We ran DFT (r2SCAN) on WCu3 (P4/mmm) and found that its DOS within ~0.2 eV of E$_F$ is 0.522 states/eV per atom and its mean Fermi velocity ⟨v$_F$⟩ is 5.174 10⁵ m/s. When ordered Mg$_{0.875}$Zn$_{0.125}$ (P$\bar{6}$m2) (uniaxial ε_[1$\bar{1}$00] = +1%, ε$_⊥$ = 0) is calculated with BEEF-vdW (remark: doubtful), the DOS within ~0.2 eV of E$_F$ is 0.341 states/eV per atom. When Ag$_4$SeO$_5$ (I4/m) is calculated with SG4, the DOS within ~0.2 eV of E$_F$ is 0.411 states/eV per atom. When LaRuZn (P-62m) is calculated with DFT (r2SCAN), the DOS within ~0.2 eV of E$_F$ is 0.567 states/eV per atom. When NbMo (Pm-3m) (-1% uniaxial strain along [110]) is calculated with DFT (PBEsol), the DOS within ~0.2 eV of E$_F$ is 0.566 states/eV per atom, the mean Fermi velocity ⟨v$_F$⟩ is 8.618 10⁵ m/s, the strain energy per atom is 1.202 meV atom⁻¹ and the uniaxial stress (+ tensile, − compressive) is -2.272 GPa. We ran PBEsol+SOC on Ga$_4$CoSc$_5$ (P4/mmm) (ε$_{biax}$ = -3% in the (001) plane) and found that its DOS within ~0.2 eV of E$_F$ is 0.478 states/eV per atom, its max. atomic spin moment m$_s$ is 0.708 μ_B and its largest absolute orbital contribution to an atom's magnetic moment is 0.033 μ_B. We ran r2SCAN+rVV10 on Ni3P2 (P-4m2) (+2% uniaxial strain along [100]) and found that its DOS within ~0.2 eV of E$_F$ is 0.717 states/eV per atom, its strain energy per atom is 1.494 meV atom⁻¹ and its uniaxial stress (+ tensile, − compressive) is 1.749 GPa. We ran DFT (PBEsol) on Nb6AlGaC2 (Amm2) (+3% biaxial strain in the (010) plane, other dimensions held) (remark: doubtful: the average over energy may be far from the value at the Fermi level itself, and can even change the other way) and found that its DOS within ~0.2 eV of E$_F$ is 0.473 states/eV per atom. When anti-CdI2-type Ti$_2$O (P$\bar{3}$m1) is calculated with revTPSS, the DOS within ~0.2 eV of E$_F$ is 0.349 states/eV per atom and the mean Fermi velocity ⟨v$_F$⟩ is 3.988 10⁵ m/s. We ran DFT (PBEsol) on TiIn$_2$KCl$_6$ (R3) (uniaxial ε_[1$\bar{1}$00] = -3%, ε$_⊥$ = 0) and found that its DOS within ~0.2 eV of E$_F$ is 0.682 states/eV per atom, its spin polarisation of the electronic states near the Fermi level is 100 % and its max. atomic spin moment m$_s$ is 0.869 μ_B. We ran r2SCAN+rVV10 on MgAu2Ga (P63/mmc) and found that its DOS within ~0.2 eV of E$_F$ is 0.206 states/eV per atom. When Ag2CeN2 (P-3m1) (+2.4% biaxial strain in the (0001) plane, other dimensions held) is calculated with DFT (r2SCAN), the DOS within ~0.2 eV of E$_F$ is 0.098 states/eV per atom, the strain energy per atom is 15.87 meV atom⁻¹ and the half-trace of the in-plane stress tensor (compression negative) is 7.131 GPa. When beta-USi2 (P6/mmm) is calculated with MS-B86bl, the DOS within ~0.2 eV of E$_F$ is 1.643 states/eV per atom, the mean Fermi velocity ⟨v$_F$⟩ is 1.897 10⁵ m/s, the spin polarisation of the electronic states near the Fermi level is 46.85 % and the max. atomic spin moment m$_s$ is 1.578 μ_B. We ran hybrid DFT (HSE06) on MoV$_3$Nb$_2$ (R$\bar{3}$m) (ε$_{biax}$ = -1% in the (0001) plane) (remark: doubtful: the average over energy may be far from the value at the Fermi level itself, and can even change the other way) and found that its DOS within ~0.2 eV of E$_F$ is 0.350 states/eV per atom. When Al$_3$AgAu$_2$Ca$_3$ (P$\bar{6}$2m) (lattice parameters set to Ca$_3$Au$_2$AgIn$_3$ values) is calculated with DFT (r2SCAN) (remark: doubtful), the DOS within ~0.2 eV of E$_F$ is 0.504 states/eV per atom. We ran vdW-DF3-opt2 on Bi$_2$Ag$_3$ (C2/m) (lattice parameters set to Ag$_3$In$_2$ values) and found that its DOS within ~0.2 eV of E$_F$ is 0.398 states/eV per atom. We ran DFT (r2SCAN) on Mo$_3$V$_2$Nb$_4$ (P$\bar{3}$m1) (ε$_{biax}$ = +2% in the (0001) plane) and found that its DOS within ~0.2 eV of E$_F$ is 1.014 states/eV per atom and its half-trace of the in-plane stress tensor (compression negative) is 4.934 GPa. When Sr2TeSeS2 (Pm) is calculated with rev-vdW-DF2, the DOS within ~0.2 eV of E$_F$ is 0.196 states/eV per atom. When OsRuRh8 (P2/m) (-3% biaxial strain in the (100) plane) is calculated with vdW-DF-cx (remark: doubtful: the average over energy may be far from the value at the Fermi level itself, and can even change the other way), the DOS within ~0.2 eV of E$_F$ is 1.113 states/eV per atom. When AlNiHf (P$\bar{6}$2m) (-3.6% strain applied along the [1$\bar{1}$00] axis) is calculated with DFT (PBEsol), the DOS within ~0.2 eV of E$_F$ is 0.517 states/eV per atom and the uniaxial stress (+ tensile, − compressive) is -3.166 GPa. When PbSnCa$_2$AsP (P4mm) (ε$_{biax}$ = +1% in the (001) plane) is calculated with HISS, the DOS within ~0.2 eV of E$_F$ is 0.200 states/eV per atom, the strain energy per atom is 2.068 meV atom⁻¹ and the half-trace of the in-plane stress tensor (compression negative) is 1.180 GPa. We ran DFT (r2SCAN) on MoPd7 (I4/mmm) and found that its DOS within ~0.2 eV of E$_F$ is 0.846 states/eV per atom. We ran DFT (LDA) on SnCoAg$_2$S$_4$ (I$\bar{4}$2m) and found that its DOS within ~0.2 eV of E$_F$ is 0.513 states/eV per atom, its spin polarisation of the electronic states near the Fermi level is -80.69 % and its max. atomic spin moment m$_s$ is 2.064 μ_B. When AuPd$_3$Ta$_4$ (Pm) (+1% biaxial (100) strain at constant perpendicular cell length) is calculated with DFT (r2SCAN), the DOS within ~0.2 eV of E$_F$ is 0.627 states/eV per atom.